DFT results

1. orthorhombic MgZn$_{3}$O$_{4}$ (Amm2, #38), V$_{Zn}^{×}$ center (site 1 of 2), 32-atom supercell: r2SCAN meta-GGA total spin moment m$_{s}$ of the cell 1.998 μB, maximum local spin moment 0.337 μB